Calculations on an O_i-W_Hf pair in ordered Hf0.5Zr0.5O2 (Pc) (polar orthorhombic phase, Hf and Zr in alternate (001) planes, charge +1, spin 1/2, about C1 symmetry, nucleus: W with 7 O at 1.91 to 2.10 Å, part of the defect, 1.95 Å from the atom with the most spin) with r2SCAN on HSE06 geometries (remark: transition-metal guests' couplings missed their lab check; this charge is never the stable one; the isotropic part lacks core polarization; in a test radical the isotropic part was over 25% off the all-electron value) yield an axial part b of the tungsten-183 hyperfine interaction (A∥ = a_iso + 2b) of 1.04 MHz.
With DD-PBE0 on HSE06 geometries, we obtain for a W_Hf-Ca_Hf pair in m-hafnia (charge -2, spin 1, about C1 symmetry, nucleus: W with 7 O at 1.97 to 2.21 Å, part of the defect and with the most spin) (remark: transition-metal guests' couplings missed their lab check; the orbital term is left out, and may be large; the isotropic part lacks core polarization) an axial part b of the tungsten-183 hyperfine interaction (A∥ = a_iso + 2b) of 10.4 MHz.